| Crystal | Theory | Remark | Result |
|---|---|---|---|
| SrGa$_{4}$(112)/CdTe(110) interface | r2SCAN+rVV10 | this method failed a lab check: work of separation | work of separation 0.63 J/m² |
| tetragonal MoO$_{2}$(101)/Ta$_{3}$N$_{5}$(110) interface | r2SCAN+rVV10 | this method failed a lab check: work of separation | work of separation 1.84 J/m² |
| ZnSiO$_{3}$(110)/CuInS$_{2}$(101) interface | r2SCAN+rVV10 | - | work of separation 0.92 J/m²; shortest distance across the interface 2.12 Å; interfacial dipole energy 0.46 eV |
| Sc$_{2}$Si$_{2}$O$_{7}$(010)/RbLuO$_{2}$(0001) interface | r2SCAN+rVV10 | - | work of separation 0.83 J/m²; shortest distance across the interface 2.18 Å; interfacial dipole energy 4.21 eV |